Formula & System & Theory & Remark & ¹⁷O principal hyperfine coupling constant (smallest in magnitude) [MHz] & Intermediate-magnitude principal value of the ¹⁷O hyperfine tensor [MHz] & ¹⁷O HFC principal value A$_{ii}$ (greatest in magnitude) [MHz] & Core contribution to the ¹⁷O Fermi contact term [MHz] \\
\hline
monoclinic hafnium oxide & C substituting for O neighboring an O monovacancy, charge +1, spin 1/2, on the O site with 4 Hf at a mean 2.20 Å and the O site with 3 Hf at a mean 2.08 Å, about C1 symmetry, nucleus: O with 4 Hf at 2.13 to 2.31 Å, 2.65 Å from the atom with the most spin & HSE06 hybrid DFT & this charge is never the stable one & -20.0 & -20.4 & -52.5 & 8.64 \\